First-principles data

We ran DFT (r2SCAN) on Cd₂Hg₂ZnSe₃S₂ (Cm, #8) (+1% equibiaxial strain in (100)) and found that its computed Eg^dir is 0.461 eV.

We ran DFT (r2SCAN) on Y₃IrAl₃SnGe (P6̄, #174) ([112̄0] axis strained uniaxially by -0.75%) and found that its V/N is 21 A^3/atom.

When Ag2Pt2Ga (Immm) is calculated with DFT (r2SCAN), the ρ is 12.85 g/cm3, the mean NN distance is 2.600 Å, the lattice parameter a is 3.879 Å, the b lattice parameter is 5.651 Å, the c-axis length is 7.964 Å and the average nearest-neighbor distance at the 15-coordinate Ag site is 3.127 Å.

When Lu₄SeS₃ (Cmmm, #65) is calculated with DFT (r2SCAN), the ρ is 9.024 g/cm3, the mean NN distance is 2.662 Å, the lattice parameter a is 7.717 Å, the b lattice parameter is 10.88 Å, the c-axis length is 3.835 Å and the average nearest-neighbor distance at the 6-coordinate Lu site is 2.723 Å.

When TaPb2 (Fddd) (+2% uniaxial strain along [010]) is calculated with PET-OMat-S (machine-learned potential), the V/N is 25 A^3/atom.

We ran OFR2 on Sc₂Mo₂BC₂ (P1, #1) and found that its density of states within about 0.4 eV of the Fermi energy is 0.480 states/eV per atom.

We ran hybrid DFT (HSE06) on Hf6CdBi2 (P-62m) and found that its heat of formation is -0.1 eV atom⁻¹.

We ran DFT (r2SCAN) on Sc₂TiO₅ (Cmcm, #63) and found that its V/N is 13 A^3/atom.